Task: estimate the r2SCAN-D4//ωB97X-D3(BJ) result for the gas-phase dissociative electron attachment e⁻ + BHBr → BH⁻ + Br (remark: not checked against measurements).
Answer: thermochemical threshold energy at 0 K 3.69 eV

Q: What does scalar-relativistic PBE0 give for an isolated neutral Ta–W atom pair (lowest electronic state found, classical scattering by the repulsive part of the potential, by centre-of-mass energy) (remark: not checked against measurements)?
A: The momentum-transfer cross section (at 100 eV) is 4.91 Å², the momentum-transfer cross section (at 300 eV) is 3.40 Å², the momentum-transfer cross section (at 1000 eV) is 2.10 Å² and the momentum-transfer cross section (at 3000 eV) is 1.25 Å².

Task: estimate the scalar-relativistic r2SCAN result for an isolated neutral Al–Xe atom pair (lowest electronic state found).
Answer: energy of the next electron configuration found above the lowest (0.6 Å apart) 0.46 eV, energy of the next electron configuration found above the lowest (0.7 Å apart) 0.79 eV, energy of the next electron configuration found above the lowest (0.8 Å apart) 0.20 eV, energy of the next electron configuration found above the lowest (0.9 Å apart) 0.02 eV, energy of the next electron configuration found above the lowest (1 Å apart) 0.11 eV and energy of the next electron configuration found above the lowest (1.1 Å apart) 0.32 eV

Task: estimate the r2SCAN result for an In atom (bonded to 5 O; to 6 O without the defect; 2.28 Å from the defect) at an O vacancy (charge +2; the missing O was bonded to 3 In; nearest metals In at 2.3 Å, In at 2.3 Å, In at 2.5 Å, In at 3.1 Å and In at 3.2 Å) in amorphous In-Ga-Zn oxide (In:Ga:Zn = 10:1:1) (remark: such values missed their lab check, which had only other elements; a learned potential made the glass).
Answer: quadrupole coupling C_Q of ¹¹⁵In 362 MHz and field-gradient asymmetry η 0.55

Task: estimate the transition-state theory on ωB97M-V//PBE0-D3(BJ) result for the gas-phase reaction InH2(OMe) → InH + MeOH (remark: not checked against measurements).
Answer: log10 of the high-pressure rate constant in s⁻¹ (200 °C) -7.2, log10 of the high-pressure rate constant in s⁻¹ (300 °C) -3.5 and log10 of the high-pressure rate constant in s⁻¹ (400 °C) -1.0

Task: estimate the LAK on r2SCAN geometries result for an O atom (neighbours Ga at 1.89 Å (which has 4 O), Zn at 2.00 Å (3 O), In at 2.20 Å (6 O), In at 2.41 Å (6 O); 2.61 Å from the defect) at an O vacancy holding one H (charge +1; as H on metal; the missing O was bonded to 3 In and 1 Zn; nearest metals Zn at 1.7 Å, In at 2.2 Å, In at 2.5 Å, In at 2.6 Å and In at 3.4 Å) in a-In–Ga–Zn–O with cation ratio In:Ga:Zn = 3:1:2 (remark: such values missed their lab check; a learned potential made the glass; includes a lasting rearrangement of the glass).
Answer: quadrupole coupling C_Q of ¹⁷O 2.93 MHz and field-gradient asymmetry η 0.30

Task: estimate the rev-vdW-DF2 result for the elementary step CH3N(C)CHCH2N(CH2)CH2* → CH3N(C)CHCH2* + CH2NCH2* on CoAl(110) with mixed Al/Co termination (remark: not checked against measurements).
Answer: reaction energy (each species adsorbed separately) -0.56 eV

Task: estimate the RPBE//r2SCAN+rVV10 result for the reaction 1/2 O2(g) → O(surface) on initially bare W(110), after adsorbing 4.7 O per nm² (0.85 nm² cell) (remark: r2SCAN+rVV10 missed its lab check).
Answer: mean reaction energy (from zero up to this coverage) -3.84 eV and mean reaction energy (from 3.5 per nm² up to this coverage) -3.71 eV

Q: What does r2SCAN+rVV10 + harmonic transition-state theory on rescaled r2SCAN geometries and vibrations give for F diffusing interstitially in tantalum(III) nitride (TaN) (P-6m2, no. 187) (in the fastest direction, along [001]) (remark: not checked against measurements; a lower path may have been missed)?
A: The log10 of the diffusivity in m²/s (100 °C) is -57.1, the log10 of the diffusivity in m²/s (400 °C) is -34.3, the log10 of the diffusivity in m²/s (800 °C) is -23.7, the activation energy of diffusion (Arrhenius slope at 400 °C) is 3.79 eV and the log10 of the diffusion prefactor D0 in m²/s (400 °C) is -5.9.

Q: What does ωB97X-D3(BJ) give for gaseous InCl2(PH3)⁻ (singlet, anion of: dichloro(phosphine)indium)?
A: The Hirshfeld charge on the In atom is 0.02 e, the least positive Hirshfeld charge on one Cl atom is -0.50 e, the most positive Hirshfeld charge on one Cl atom is -0.48 e and the Hirshfeld charge on the phosphine ligand is -0.04 e.

Task: estimate the r2SCAN+rVV10 result for the band of the N-H stretch of weakly hydrogen-bonded NH bonded to two Si (one mode per cell) at the reacting site after the step N-H* + MoF6 → N-MoF5* + HF on β-Si3N4(0001) with 6.0 NH2 and 6.0 NH per nm² (1.5 nm² cell) (remark: such values missed their lab check in r2SCAN+rVV10; the product may have lower forms).
Answer: harmonic wavenumber 3451 cm-1 and harmonic wavenumber with D in place of H 2522 cm-1

Q: What does LDA give for perovskite-type SrHfO3 ((001) film at +2% biaxial strain, space group Pnma) (remark: not checked against measurements)?
A: The computed band gap is 4.00 eV.

Q: What does HSE06-D3(BJ)//r2SCAN+rVV10 give for the etch step (*Si)(*SiH)2SiH + HCl(g) → (*Si)(*SiH)2SiCl + H2(g) (HCl replacing H) on slab of Si(110) whose top-layer atoms are each capped with one H (1.25 nm² cell) (remark: r2SCAN+rVV10 missed its lab check on barriers; includes a rearrangement after desorption)?
A: The overall barrier (largest rise from any state to a later one, desorption included) is 1.43 eV.

Task: estimate the RPBE on rescaled r2SCAN geometries result for a freestanding 0.67-nm-thick (100)-oriented thin film of niobium monophosphide (NbP) (I4_1md, no. 109) (4 atomic layers, 300 K, current along [001]) (remark: not checked against measurements).
Answer: ballistic conductance per width 2.38 G₀/nm, ballistic conductance per cross-sectional area 0.274 ×10¹⁵ S/m², ratio to the bulk's ballistic conductance per area 10.4 and ratio to the bulk's conductivity (at the same constant relaxation time) 8.47

Q: What does optB88-vdW//r2SCAN+rVV10 give for the reaction TiCl4 → TiCl4* (between the inhibitors) at a full inhibitor layer of butanethiol (bound by BuSH → C4H9S* + ½ H2; 5.7 per nm²), less one molecule per cell, on bare (0001) face of ruthenium (1.57 nm² cell) (remark: not checked against measurements; the inhibitors move aside, over an unknown barrier; the top may be a constrained point on the way into the layer)?
A: The transition-state energy (relative to the separated reactants) is -0.36 eV.

Q: What does PBE0-D3(BJ)//ωB97X-D3(BJ) give for the gas-phase ion-pair formation e⁻ + CH2=CHCN → CH2CCN⁺ + H⁻ + e⁻ (parent molecule: acrylonitrile) (remark: not checked against measurements)?
A: The thermochemical threshold energy at 0 K is 13.06 eV.

Q: What does PBEsol + transition-state theory with r2SCAN vibrations give for ZrAl (Cmcm, no. 63) (0.2 at.% excess Al) (remark: the same calculation in r2SCAN missed its lab check on diffusion in compounds; a lower path may exist)?
A: The Arrhenius activation energy at 300 °C of the net-transport (not tracer) diffusivity of Al (along b) is 3.46 eV, the log10 of the net-transport (not tracer) diffusivity of Al in cm²/s at 100 °C (along b) is -47.5, the log10 of the net-transport (not tracer) diffusivity of Al in cm²/s at 300 °C (along b) is -31.2 and the log10 of the net-transport (not tracer) diffusivity of Al in cm²/s at 400 °C (along b) is -26.7.

Q: What does PBEsol ΔSCF on r2SCAN+rVV10 geometries give for a surface Co atom (bonded to 7 Si, and to Cl of the adsorbate; 0.5 Å below the adsorbate-free surface's top heavy atom) beside reacted SiMeCl3 (split into CH3Cl2Si (on Co and Si) and Cl (on Co and Si)) on (111)-oriented CoSi2 with a bare surface ending in the atomic planes Si, Co, Si (coverage 0.91 per nm²) (remark: its lab check passed, but had no case like this; its calibration, in a metal, may not carry over; other products may be lower)?
A: The core-level Co 2p3/2 binding energy (from the Fermi level, calibrated to one measured line) is 778.35 eV.

Q: What does transition-state theory on r2SCAN+rVV10 (no better than guessing on published processes) give for the initial uptake of HfI4 with no inhibitor on bare Cu(111) versus amorphous Al2O3 with 7.2 OH per nm² (precursor at 10 Pa) (remark: this method missed its lab check on sticking probabilities; first steps on ideal surfaces, not a film's selectivity; one patch of a glass that a learned potential made; the slab has a lower form; this approach missed its lab check on selectivity; uptake on Al2O3 may be too high; uptake on Cu(111) may be too high)?
A: The log10 of the uptake rate on Cu(111) over that on Al2O3 (150 °C) is 0.0, the log10 of the uptake rate on Cu(111) over that on Al2O3 (250 °C) is 0.0 and the log10 of the uptake rate on Cu(111) over that on Al2O3 (350 °C) is 0.0.

Q: What does r2SCAN+rVV10 give for a surface O atom (bonded to 2 Si, and to Ta of the adsorbate; 0.9 Å below the adsorbate-free surface's top heavy atom) beside intact adsorbed TaCl5 on amorphous SiO2 surface with Si-CH3 species at an areal density of 4.1 nm⁻² (coverage 0.69 per nm²) (remark: one small patch, and a learned potential made the glass)?
A: The shortest bond length O-Si is 1.66 Å, the longest bond length O-Si is 1.71 Å and the bond length O-Ta (to the adsorbate) is 2.50 Å.

Task: estimate the B3LYP-D4/C-PCM result for the first intermediate in the aqueous cleavage of the Si-O bond of Si(OH)3-OGe(OH)3 (a cluster model of SiGe's oxide) by HF with H3O⁺ (3 further explicit waters, etchant at 1 mol/L, its parts already together, associative path; at this point: adduct).
Answer: Si-O distance (bond to the leaving group) 1.804 Å, Si-F distance (new bond) 1.717 Å and angle between the new bond and the bond to the leaving group 179 degrees

Task: estimate the ωB97X-D3(BJ) result for gaseous PtHMe3 (name: hydridotrimethylplatinum).
Answer: zero-point energy 3.193 eV

Task: estimate the ωB97M-V//PBE0-D3(BJ) result for the gas-phase reaction NbCl4(NH2) → NbCl4 + NH2 (remark: not checked against measurements).
Answer: bond dissociation enthalpy at 298 K 269.7 kJ/mol, Gibbs energy of reaction at 298 K and 1 bar 219 kJ/mol, Gibbs energy of reaction at 500 K and 1 bar 185 kJ/mol and Gibbs energy of reaction at 700 K and 1 bar 153 kJ/mol

Task: estimate the r2SCAN+rVV10 result for one N2 molecule in amorphous Si4O5N2 (at one cell's bottleneck, in a ring of 6 Si, 1 N and 5 O atoms, centred 1.98 Å from the nearest atom of the undisturbed glass, closest contact N to O 2.49 Å, at the transition state) (remark: a learned potential made the glass).
Answer: harmonic wavenumber of the guest with the glass held still (highest mode) 2460 cm-1, harmonic wavenumber of the guest with the glass held still (2nd highest mode) 350 cm-1, harmonic wavenumber of the guest with the glass held still (3rd highest mode) 310 cm-1, harmonic wavenumber of the guest with the glass held still (4th highest mode) 250 cm-1 and harmonic wavenumber of the guest with the glass held still (5th highest mode) 210 cm-1